Simulation summary

LiLa2FeO6 [#148] by r²SCAN+U => smallest separation ΔE_min to the next band for near-edge hole states 0.05 eV, smallest principal effective mass of holes 1.30 mₑ, effective hole mass m_h* along the direction of largest mass 4.91 mₑ, splitting between the top two valence bands at the VBM 0.14 eV
PtGe2 [Pnnm] by DFT-r2SCAN => logarithmically averaged phonon energy ħω_log 12.7 meV, r2SCAN London penetration depth λ_L in the clean limit 55 nm, clean-limit coherence length (r2SCAN) 1127 nm, r2SCAN-calculated λ × mean-squared phonon energy 127 meV²
PdAu2 [#71] by DFT-r2SCAN => density 16.60 g/cm^3, energy above the convex hull of competing phases 3 meV atom⁻¹, total density of states (TDOS) at E_F 0.31 per eV per atom
CaCd2 [P63/mmc] by r²SCAN, from the optical spectrum => ħω_p (Drude) 4.31 eV
Heusler LiPd2Si by DFT-r2SCAN => net magnetization 0.00 μ_B/atom
Th3OsGa2Al3 [#189] by DFT-r2SCAN => 300 K resistivity of 8-nm-wide square nanowires calculated with the r²SCAN functional 54.4 uOhm cm
KCl3 [#4] by DFT-r2SCAN => clamped-ion permittivity ε_∞ computed with the r2SCAN functional 3.15
CsPdSe2 [#12] by r²SCAN+rVV10 => average volume per atom 30.7 Å³/atom